Computed values

crystal & symmetry & case & theory & result \\
\hline
rhombohedral YSc4CuS8 & R3m & - & DFT (r2SCAN) & cell parameter a 7.515 Å; lattice parameter c 18.76 Å \\
cubic PbNbO3 & Pm-3m & - & DFT (r2SCAN) & cell parameter a 4.058 Å \\
CaZnPtGe2 & I-4m2 & Ti substituting for Ca, 1 in 5 & DFT (r2SCAN) & cell parameter a 4.093 Å; lattice parameter c 10.73 Å; average distance from the dopant site to its 16 nearest neighbors 3.239 Å; relative variation of the volume per atom -3.130 % \\
hexagonal AlB2P3 & P6_3mc & - & DFT (r2SCAN) & cell parameter a 3.390 Å; lattice parameter c 17.39 Å \\
orthorhombic Sc4Pt3Sn & Pmm2 & - & DFT (r2SCAN) & cell parameter a 3.486 Å; lattice constant b 4.396 Å; lattice parameter c 10.33 Å; calculated density 9.273 g/cm^3; avg. NN distance rNN 2.719 Å; average bond length from Sn to its 9 closest atoms 2.934 Å \\
Rb4SSe & R-3m & Sr substituting for Rb (10-fold site), 1 in 16 & DFT (r2SCAN) & cell parameter a 5.605 Å; lattice parameter c 27.36 Å; average distance from the dopant site to its 10 nearest neighbors 3.637 Å; relative variation of the volume per atom 0.271 % \\
trigonal TiMoSeTe3 & P3m1 & - & r2SCAN+rVV10 & cell parameter a 3.570 Å; lattice parameter c 27.65 Å \\
L12 VRh3 & - & Si-for-vanadium substitution (Si_{V}), 1 in 8 & DFT (r2SCAN) & cell parameter a 3.771 Å; average distance from the dopant site to its 12 nearest neighbors 2.677 Å; relative variation of the volume per atom -0.185 % \\
orthorhombic Ta4W3Ir & Pmmm & Nb-for-Ta substitution (Nb_{Ta}) (next to 2 Ir and 6 W), 1 in 16 & DFT (r2SCAN) & cell parameter a 3.234 Å; lattice constant b 4.540 Å; lattice parameter c 9.053 Å; average distance from the dopant site to its 8 nearest neighbors 2.785 Å; relative variation of the volume per atom 0.024 % \\
hexagonal ordered NbSe1.5Te0.5 & P-6m2 & - & r2SCAN+D3(BJ) & cell parameter a 3.501 Å; lattice parameter c 26.39 Å \\
tetragonal Cu2CdSiS4 & I-42m & Hg-for-Cd substitution (Hg_{Cd}), 1 in 5 & hybrid DFT (HSE06) & cell parameter a 5.473 Å; lattice parameter c 10.39 Å; average distance from the dopant site to its 4 nearest neighbors 2.562 Å; relative variation of the volume per atom 0.086 % \\
monoclinic Hf2Ti2GeSi7 & C2 & Al-for-Ge substitution (Al_{Ge}), 1 in 4 & DFT (r2SCAN) & cell parameter a 8.746 Å; lattice constant b 8.490 Å; lattice parameter c 4.941 Å; average distance from the dopant site to its 14 nearest neighbors 2.900 Å; relative variation of the volume per atom 0.135 % \\
tetragonal Fe6CoNi5 & P4/mmm & Ru-for-Co substitution (Ru_{Co}), 1 in 4 & DFT (PBEsol) & cell parameter a 3.504 Å; lattice parameter c 10.55 Å; average distance from the dopant site to its 12 nearest neighbors 2.504 Å; relative variation of the volume per atom 0.346 % \\
rhombohedral Ba6Ni5O15 & R32 & Pt-for-Ni substitution (Pt_{Ni}) (site 2 of 3), 1 in 5 & DFT (r2SCAN) & cell parameter a 9.950 Å; lattice parameter c 13.02 Å; average distance from the dopant site to its 6 nearest neighbors 2.027 Å; relative variation of the volume per atom 2.624 % \\
HfZrAg2 & P4mm & - & DFT (r2SCAN) & cell parameter a 3.455 Å; lattice parameter c 6.585 Å; calculated density 10.25 g/cm^3; avg. NN distance rNN 2.893 Å; minimum nearest-neighbour distance 2.866 Å \\
trigonal Pb6S2Se3Te & P-3m1 & - & hybrid DFT (HSE06) & cell parameter a 4.355 Å; lattice parameter c 21.35 Å \\